Simulation summary

When hexagonal NiSe(10-10) (space group #194) (d_slab = 12.7 Å) is calculated with r2SCAN meta-GGA, the average nearest-neighbor distance ⟨dNN⟩ is 2.452 Å, the distance between the top and bottom atomic planes of the slab is 11.52 Å and the shortest nearest-neighbor distance is 2.438 Å.